First-principles data

PBEsol on HSE06 geometries predicts that a Sn-on-Ti substitution in anatase O2Ti (charge +1, spin 1/2, about C2v symmetry, nucleus: O with 3 Ti at 1.92 to 1.99 Å, 2.71 Å from the atom with the most spin, mean of 4 alike) (remark: the sign means little, as η is near 1) has a quadrupole coupling eQVzz/h of ¹⁷O of 1.15 MHz.
PBEsol on HSE06 geometries gives an interstitial N atom in monoclinic HfO2 (P2_1/c, monoclinic) (charge 0, spin 1/2, about C1 symmetry, nucleus: O with 3 Hf at 2.04 to 2.11 Å, 3.18 Å from the atom with the most spin) (remark: the sign means little, as η is near 1) a quadrupole coupling eQVzz/h of ¹⁷O of 0.73 MHz.
r²SCAN on HSE06 geometries predicts that a P-on-O substitution in zinc oxide (ZnO) (charge 0, spin 1/2, about C1 symmetry, nucleus: O with 4 Zn at 1.97 to 1.99 Å, 3.29 Å from the atom with the most spin) has a quadrupole coupling eQVzz/h of ¹⁷O of -0.56 MHz and a net spin on the atom (in its Voronoi cell) of 0.041 electrons.
r²SCAN on HSE06 geometries predicts that As on Si's site next to N on O's site in alpha-quartz SiO2 (P3221) (charge +1, spin 1/2, about C1 symmetry, nucleus: O with 1 Si at 1.67 Å and 1 As at 1.68 Å, 2.78 Å from the atom with the most spin) has a quadrupole coupling eQVzz/h of ¹⁷O of -8.54 MHz and a net spin on the atom (in its Voronoi cell) of 0.021 electrons.
r²SCAN on HSE06 geometries predicts that a vacancy of O next to a vacancy of Zr in monoclinic ZrO2 (P21/c) (charge -1, spin 1/2, on the O site with 3 Zr at a mean 2.09 Å, about C1 symmetry, nucleus: O with 2 Zr at 1.93 to 2.00 Å, 2.82 Å from the atom with the most spin) (remark: this charge is never the stable one) has a quadrupole coupling eQVzz/h of ¹⁷O of 1.12 MHz and a net spin on the atom (in its Voronoi cell) of 0.038 electrons.
r²SCAN on HSE06 geometries gives interstitial O next to interstitial O in alpha-Al2O3 (R-3c) (charge -1, spin 1/2, about C1 symmetry, nucleus: O with 1 O at 1.40 Å and 3 Al at 1.81 to 2.24 Å, part of the defect, 2.28 Å from the atom with the most spin) (remark: this charge is never the stable one) a quadrupole coupling eQVzz/h of ¹⁷O of -17.7 MHz and a net spin on the atom (in its Voronoi cell) of 0.003 electrons.
r²SCAN on HSE06 geometries predicts that a Fe-on-Ga substitution in beta-Ga2O3 (charge +1, spin 2, on the Ga site with 6 O at a mean 2.00 Å, about C1 symmetry, nucleus: O with 3 Ga at 1.90 to 2.18 Å and 1 Fe at 1.91 Å, 1.91 Å from the atom with the most spin) (remark: the ground state is unsure) has a quadrupole coupling eQVzz/h of ¹⁷O of -3.49 MHz and a net spin on the atom (in its Voronoi cell) of -0.006 electrons.
r²SCAN on HSE06 geometries predicts that a Mg-on-Si substitution next to an O-on-N substitution in beta-N4Si3 (P6_3/m, hexagonal) (charge 0, spin 1/2, on the N site with 3 Si at a mean 1.74 Å, about C1 symmetry, nucleus: O with 2 Si at 1.68 to 1.70 Å and 1 Mg at 1.96 Å, part of the defect, 3.2 Å from the atom with the most spin) has a quadrupole coupling eQVzz/h of ¹⁷O of -5.19 MHz and a net spin on the atom (in its Voronoi cell) of 0.000 electrons.